formula & space group & case & experiment & theory & remark & result \\
\hline
WTiO4 & I-4m2 & - & - & PET-OMAD-S (machine-learned potential) & - & cell volume per atom 10.9 Å³ per atom \\
ThSc3As4 & Pm-3m & Sr incorporated on the Th sublattice (SrTh), 1 in 4 & - & r²SCAN & - & density of states within about 0.4 eV of the Fermi energy 0.202 states/eV per atom \\
2H-WTe2 & P63/mmc & sheet, 3 layers & - & revTPSS & - & calculated minimum direct band gap 1.047 eV \\
GaBP2 & R3m & In incorporated on the Ga sublattice (InGa), 1 in 7 & - & LDA & - & unit-cell parameter a 3.507 angstrom; unit-cell parameter c 17.63 angstrom; average of the 4 shortest interatomic distances from the doping site 2.396 angstrom; ΔV_atom/V_atom 2.014 % \\
C14 ZrMn2 & - & (10-10) surface, 8.4 Å film & - & PBEsol & - & net spin moment 0.61 μB per atom \\
HfZr3O4S2Te2 & P1 & - & - & PBE & - & electron band mass 0.91 mₑ \\
CsCl-type LuAu & - & - & - & AM05 & - & density of states within about 0.2 eV of the Fermi energy 0.492 states/eV per atom; average Fermi velocity 7.052 10⁵ m/s \\
WMoN2 & P-6m2 & neutral W vacancy defect (VW), 36-atom cell & - & PBE & - & density of states within about 0.4 eV of the Fermi energy 0.469 states/eV per atom \\
CaV2O6 (calcium metavanadate) & C2/m & - & - & PBE & - & shortest nearest-neighbor distance 1.640 angstrom \\
WTiS2Te2 & P-6m2 & Se incorporated on the Te sublattice (SeTe), 1 in 8 & - & PBE+D3(BJ) & - & ΔE_sub -0.87 eV \\
wurtzite gallium arsenide & P63mc & (10-10) surface, 13.8 Å film & bulk GaAs (cubic, F-43m): band gap = 1.4 eV (298 K) & rSCAN & - & calculated minimum direct band gap 1.221 eV \\
Al4P3Sb & P1 & Si incorporated on the P sublattice (SiP) (site 2 of 3), 1 in 12 & - & r²SCAN & - & ΔE_sub 2.41 eV \\
WC-type niobium nitride & P-6m2 & - & - & LDA & - & density of states within about 0.2 eV of the Fermi energy 0.126 states/eV per atom \\
ZrOsP & P31m & Se incorporated on the P sublattice (SeP) (next to 6 Os and 3 Zr), 1 in 9 & - & LDA & doubtful: the average over energy may be far from the value at the Fermi level itself, and can even change the other way & density of states within about 0.4 eV of the Fermi energy 0.460 states/eV per atom \\
NaCaLaI6 & P312 & - & - & PBE & - & cell volume per atom 43.5 Å³ per atom \\
ZrTi3O8 & P2/m & neutral O vacancy (site 2 of 4), 48-atom cell, from the pure elements & - & PBEsol & - & E_form 4.72 eV \\
TiVO4 & I-4m2 & (100) surface, 3.7 Å film & - & PBEsol & - & density of states within about 0.2 eV of the Fermi energy 0.555 states/eV per atom; spin polarisation near the Fermi level 68.74 %; largest atomic spin magnetic moment 0.497 μ_B \\
ScGaN2 & R-3m & (11-20) surface, 6.2 Å film & - & PET-OMAD-S (machine-learned potential) & - & surface energy σ 2.06 J m⁻² \\
In2PSb & R-3m & (11-20) surface, 8.0 Å film & - & r²SCAN & - & work function 4.21 eV \\
Mg2Ag & I4/mmm & (001) surface, 10.1 Å film & - & SevenNet-0 (machine-learned potential) & - & surface energy σ 0.47 J m⁻² \\
Ti2WSi6 & C2/m & - & - & PBEsol & - & enthalpy of formation -0.49 eV per atom \\
Hf3TiC4 & Cmmm & Nb incorporated on the Hf sublattice (NbHf) (site 2 of 2), 16.7% Nb & - & optB88-vdW & - & density of states within about 0.4 eV of the Fermi energy 0.181 states/eV per atom \\
SiO2 (silica) & Pna21 & (100) surface, 10.2 Å film & SiO2 (amorphous): ionisation energy = 9.4 eV & HSE06@PBE & - & E_vac − E_VBM 8.23 eV \\
Sn2Ge6S3Se5 & - & sheet & - & HSE06 & - & calculated VBM–CBM gap 1.53 eV \\